Simulation summary

Task: estimate the DFT (LDA) result for AlGa4N3As2 in P1 (remark: doubtful: it includes the strain energy of another functional's geometry).
Answer: formation energy referenced to the C2 phases of Ga5N3As2 and Al5N3As2 10.05 meV/atom